First-principles data

## O at the coincidence interface of Ir(111) with TiN(001), substituting on the most compressed Ir site, one solute atom per 1.02 nm², matched at 16:11 surface cells, rotated by 4.3°, TiN strained by 3.6% and 0.3%
r2SCAN results
remark: not checked against measurements; an idealized interface, with no sites tried inside the TiN; the solute relaxes over 1 Å off that site
E$_{seg}$ relative to a substitutional site in bulk Ir (negative if bound): -0.96 eV

## fcc Ir Σ9 (114)[1-10] symmetrical tilt grain boundary with F impurity, 1 solute atom per 1.25 nm²
PBEsol results
remark: the same calculation in r2SCAN missed its lab check
segregation energy at the preferred site with respect to the substitutional position in bulk Ir (negative = exothermic): -1.57 eV

## interfacial Cl in the Ir(111)/Si$_3$N$_4$(0001) coincidence interface (beta polymorph of Si$_3$N$_4$), solute replacing Ir, d = 0.4 Å from the interface plane, solute density 1/1.60 nm⁻², coincidence cell 25:3, twist 30°, ε(Si$_3$N$_4$) = 3.2%, 3.2%
r2SCAN results
remark: not checked against measurements; an idealized interface, with no sites tried inside the Si3N4
E$_{seg}$ relative to a substitutional site in bulk Ir (negative if bound): -3.38 eV